DFT results

With PBE+D3(BJ), we obtain for Li2SnF6 [P-31m] a shear modulus (Hill average) of 38.93 GPa, a Young's modulus (Hill average) of 96.82 GPa, an elastic constant C11 of 103.3 GPa, an elastic constant C12 of 30.59 GPa and an elastic constant C13 of 45.70 GPa.
Calculations on cubic perovskite PbSnO3 [Pm-3m] with DFT (LDA) yield a shear modulus (Hill average) of 92.24 GPa, a Young's modulus (Hill average) of 235.7 GPa, an elastic constant C11 of 320.3 GPa, an elastic constant C12 of 104.7 GPa and an elastic constant C44 of 83.12 GPa.
Calculations on NaAg4As2 [R-3m] with SevenNet-0 (machine-learned potential) yield a shear modulus (Hill average) of 8.34 GPa, a Young's modulus (Hill average) of 23.32 GPa, an elastic constant C11 of 80.51 GPa, an elastic constant C12 of 63.98 GPa, an elastic constant C13 of 21.10 GPa and an elastic constant C33 of 33.94 GPa.
With DFT-PBEsol, we obtain for In3GaSb4 [Amm2] (remark: doubtful) a shear modulus (Hill average) of 20.47 GPa, a Young's modulus (Hill average) of 53.21 GPa, a Poisson's ratio (Hill average) of 0.300, a Vickers hardness (empirical estimate) of 3.091 GPa, a longitudinal speed of sound in a polycrystal of 3.559 km/s and a transverse speed of sound in a polycrystal of 1.903 km/s.